compound  space group  case  method  remark  result
SrMg5O6  C2/m  -  r²SCAN  -  lattice thermal conductivity in its best direction at 300 K by the Boltzmann equation in r2SCAN 4.43 W/(m K)
Ag2Ta4O11  R-3c  -  r²SCAN  -  electronic permittivity by r2SCAN 5.51
MgNi3Si2  Imm2  -  r²SCAN  -  resistivity at 300 K of a square wire 8 nm wide in r2SCAN 44.9 μΩ cm
Ga4SnSb2Se  I-42m  -  AMSET without the carriers' screening of phonons (r²SCAN's bands fitted to HSE06's, with spin-orbit coupling)  -  mobility with 10¹⁹ holes per cm³ at 600 K by AMSET 82 cm²/(V s)
RbSb5S8  Cm  -  r²SCAN+rVV10  -  shear modulus 11 GPa; Young's modulus 28 GPa
Al2GeSe  I-42d  -  G0W0 from r²SCAN  -  complexity factor of the holes by G0W0 6.0; hole mass by G0W0, in the lightest direction 0.65 mₑ; hole mass by G0W0, in the heaviest direction 0.85 mₑ; assured complexity factor of the holes by G0W0 2.9; assured density-of-states mass of the holes by G0W0 1.92 mₑ
Sc4NiPt2  I4/mmm  -  GGA-PBEsol  the magnetic order is undecided  net moment 0.18 μB per atom
VFeAs2  Pmc2_1  -  r²SCAN  -  density 6.87 g/cm³; energy above competing phases 37 meV/atom; cohesive energy 4.11 eV/atom; states at Fermi level 0.40 per eV per atom
Zr2PtSi2  Immm  -  the Boltzmann equation for a metal (on r²SCAN's electron-phonon coupling, with PBEsol's spin-orbit correction)  -  mean free path of electrons at 300 K in r2SCAN, with any correction for spin-orbit coupling 6.5 nm; phonon-limited resistivity at 300 K in r2SCAN, with any correction for spin-orbit coupling 23.45 μΩ cm; resistivity at 300 K of a square wire 8 nm wide in r2SCAN, with any correction for spin-orbit coupling 30.1 μΩ cm; Drude lifetime of the electrons at 300 K in r2SCAN, with any correction for spin-orbit coupling 12.4 fs; ratio of the highest to the lowest resistivity by direction in r2SCAN, with any correction for spin-orbit coupling 1.99; phonon-limited resistivity at 300 K along the best direction in r2SCAN, with any correction for spin-orbit coupling 17.86 μΩ cm
Sc4SiS2  Cmc2_1  spin-orbit: if heavy  isotropic Eliashberg theory in r²SCAN  -  superconducting temperature by isotropic Eliashberg theory in r2SCAN, with any correction for spin-orbit coupling 0.2 K
AgZn2GaO4  I-42m  -  r²SCAN  -  lattice thermal conductivity along a at 300 K by the Boltzmann equation in r2SCAN 3.85 W/(m K); lattice thermal conductivity along b at 300 K by the Boltzmann equation in r2SCAN 3.85 W/(m K); lattice thermal conductivity along c at 300 K by the Boltzmann equation in r2SCAN 3.78 W/(m K); free path beyond which half of the heat is carried at 300 K by the Boltzmann equation in r2SCAN 9.2 nm; mean lattice thermal conductivity with one isotope of each element at 300 K by the Boltzmann equation in r2SCAN 3.90 W/(m K); share of the heat-carrying phonons' scattering that is by four-phonon collisions at 300 K by the Boltzmann equation in r2SCAN 22.6 %
Rh2Ag  P-3m1  -  r²SCAN  -  shear modulus 82 GPa; Young's modulus 216 GPa